First-principles data

| crystal | symmetry | case | measured | functional | remark | result |
|---|---|---|---|---|---|---|
| ordered K<sub>0.5</sub>Li<sub>0.5</sub>O | P6<sub>3</sub>/mmc | - | - | DFT-HSE06 | - | computed electronic band gap 3.47 eV |
| Cu<sub>3</sub>FeO<sub>3</sub> | Amm2 | - | - | r2SCAN+U | - | stabilization energy of the most stable spin configuration found, collinear or not, relative to the trial's own configuration 0.0 meV per magnetic atom; frozen-geometry noncollinear (NCL) energy gain 0.6 meV per magnetic atom; E(lowest collinear) − E(noncollinear) 0.0 meV per magnetic atom; energy lowering from the most stable planar or collinear to a non-coplanar spin structure 0.0 meV per magnetic atom; ΔE = E(FM) − E(lowest order, noncollinear included) 117 meV per magnetic atom; magnetization allowing for noncollinear spins 0.00 T |
| K<sub>2</sub>CuFe<sub>2</sub>(SH)S<sub>3</sub> | Aem2 | - | - | DFT-r2SCAN | - | highest magnetic moment on any atom 3.17 μB; spontaneous magnetization 0.00 T; energy advantage of parallel spin alignment over the best alternative arrangement -63 meV per magnetic atom |
| Nb2V5Cu3 | P4/nmm | - | - | DFT-r2SCAN | - | mass density 7.52 g/cm3; energy above the convex hull of competing phases 73 meV atom⁻¹; E<sub>coh</sub> per atom 4.76 eV/atom; DOS(E<sub>F</sub>) 0.84 per eV per atom |
| BaNiN | Pnma | double counting: following, bands: r2scan, kelvin: 600 | - | r2SCAN+DMFT at 600 K, paramagnetic | - | DMFT-calculated electronic gap of the paramagnet 0.0 eV; m*/m<sub>band</sub> (DMFT) 1.42; DMFT electronic specific heat coefficient per formula unit 4.9 mJ/(mol K²); DMFT long-time local moment along one axis in the paramagnetic state, maximum over sites 0.17 μB; maximum root-mean-square z component of the instantaneous local moment in DMFT 1.00 μB |
| MgBe<sub>7</sub>S<sub>8</sub> | C2 | - | - | diffusion Monte Carlo on cohesion (with LDA's fixed nodes, against r2SCAN) | - | change in cohesive energy on going from DFT to diffusion QMC -0.16 eV/atom |
| Fe<sub>2</sub>Ni | I4/mmm | (101) surface | - | DFT-r2SCAN | - | γ<sub>surf</sub> 2.57 J m⁻² |
| Y<sub>2</sub>Mg<sub>2</sub>O<sub>5</sub> | P2<sub>1</sub>/m | without spin polarization | - | r2SCAN+U | - | mass density 4.50 g/cm3 |
| U<sub>4</sub>Co<sub>3</sub>Ni | R3m | (01-18) surface | - | DFT-r2SCAN | - | γ<sub>surf</sub> 1.99 J m⁻² |
| Mg<sub>2</sub>Cr<sub>5</sub>C<sub>3</sub> | P2<sub>1</sub>/m | - | - | DFT-r2SCAN | the magnetic order is undecided | highest magnetic moment on any atom 2.34 μB |
| Si<sub>3</sub>N<sub>4</sub> (silicon nitride) | I-42m | (110) surface | Si3N4 (phase not stated): mean surface energy 1.8 J/m² (clean powder) | DFT-r2SCAN | may be polar | γ<sub>surf</sub> 3.29 J m⁻² |
| Sc<sub>2</sub>Se<sub>3</sub> (scandium(III) selenide) | Fddd | - | density 4.55 g/cm³ (Sc2S3 type, orthorhombic, 298 K), cohesive energy 4.91 eV per atom (heats of formation) | r2SCAN+rVV10 | - | mass density 4.55 g/cm3; E<sub>coh</sub> per atom 5.28 eV/atom |
| NbNF<sub>2</sub> | Pna2<sub>1</sub> | - | - | r2SCAN+rVV10 | - | formation energy -2.40 eV/atom |
| Nb<sub>2</sub>V<sub>4</sub>CrMnSiB<sub>4</sub> | P4/mcc | (001) surface | - | DFT-r2SCAN | - | γ<sub>surf</sub> 3.03 J m⁻² |
| Pd<sub>2</sub>S | P-43m | - | - | r2SCAN+rVV10 | - | mass density 8.08 g/cm3; energy above the convex hull of competing phases 66 meV atom⁻¹; E<sub>coh</sub> per atom 4.27 eV/atom; DOS(E<sub>F</sub>) 0.54 per eV per atom |
| K<sub>2</sub>TlBi<sub>2</sub>F<sub>10</sub> | P4/m | start: HSE06 | - | G₀W₀@HSE06 | - | min. E<sub>g</sub>^dir (G0W0, HSE06 start) 5.55 eV; minimum direct gap minus fundamental gap (G0W0 on HSE06) 0.15 eV |
| SrLaMnRhO<sub>6</sub> | R3 | - | - | r2SCAN+U | - | modulus of elasticity in shear 57 GPa; E 154 GPa |
| PtSiSb<sub>2</sub> | C2/c | - | - | r2SCAN+rVV10 | - | computed electronic band gap 0.00 eV |
| MnRh3Al4 | Im-3m | - | - | revTPSS | - | magnetic moment per atom 0.00 Bohr magnetons per atom |
| NiGe<sub>6</sub> | R-3m | - | - | DFT-r2SCAN | - | formation energy -0.01 eV/atom |
| Ni2B | I4/mcm | (111) surface, no spin | - | DFT-r2SCAN | - | work function Φ 4.95 eV |
| ZrNH | F-43m | - | - | DFT-r2SCAN | - | modulus of elasticity in shear 109 GPa; E 278 GPa |
| Al<sub>2</sub>RuO<sub>5</sub> | C2/c | - | - | DFT-r2SCAN | - | highest magnetic moment on any atom 0.87 μB; spontaneous magnetization 0.00 T; absolute spin polarisation at the Fermi level 0.00 % |
| Ge<sub>3</sub>Se<sub>7</sub> | Cc | - | - | DFT-r2SCAN | - | formation energy -0.28 eV/atom |